First-principles data

We ran r2SCAN on BaTiO3 [P4mm] (tetragonal perovskite structure, in shear on (010) along [101], other stresses relaxed) (remark: in r2SCAN the structure is unstable, or nearly so, even before it's strained; the structure may change to another form before the highest stress) and found that its Ti-O bond length (most elongated bond of this type) under a shear strain of 15.8% is 2.771 Å, its Ti-O bond length (most elongated bond of this type) under a shear strain of 17.5% is 2.894 Å, its Ti-O bond length (most elongated bond of this type) under a shear strain of 19.2% is 3.040 Å, its Ti-O bond length (most elongated bond of this type) under a shear strain of 21% is 3.170 Å, its Ti-O bond length (most elongated bond of this type) under a shear strain of 24.5% is 3.373 Å and its Ti-O bond length (most elongated bond of this type) under a shear strain of 28% is 3.525 Å.